PaSc2Os3 in No. 164 was studied in r2SCAN meta-GGA, where its R(450 nm) equals 54 %, its R(550 nm) equals 54 %, its R(633 nm) equals 52 % and its R(650 nm) equals 52 %. Within HSE06 hybrid DFT, MnSnF6 in No. 148 is found to have a theoretical Eg^dir of 4.08 eV and a theoretical fundamental gap including spin–orbit effects of 4.08 eV. LaGdS2 in No. 166 was studied in r2SCAN meta-GGA, where its real part of the dielectric function at 633 nm equals -4.6 and its absorptive part ε2 of the complex permittivity for 633 nm light equals 2.8. Rb4HgF6 in No. 167 was studied in r2SCAN meta-GGA, where its heat of formation equals -2.57 eV atom⁻¹.